Cd2Rb2SSe2 (space group C2/m, No. 12) by GGA-PBEsol => lowest optical phonon frequency at Γ (imaginary shown as negative) 27.39 cm⁻¹
NaGeAs (space group R3m, No. 160) by vdW-DF => lowest optical phonon frequency at Γ (imaginary shown as negative) 87.59 cm⁻¹
TaCs3Te2Po2 (space group Fmm2, No. 42) by GGA-PBEsol => lowest optical phonon frequency at Γ (imaginary shown as negative) 22.59 cm⁻¹, mean high-frequency relative permittivity 5.096, directionally averaged long-wavelength refractive index 2.257
AlSrF6 (space group Fm-3m, No. 225), biaxial ε_∥ = +2.4%, (001) plane by GGA-PBEsol => lowest optical phonon frequency at Γ (imaginary shown as negative) 53.66 cm⁻¹